crystal & space group & case & functional & remark & maximum zone-center phonon frequency (no LO-TO splitting) [cm-1] \\
\hline
F & P63/m & at 1 GPa & LDA & without LO-TO splitting & 974 \\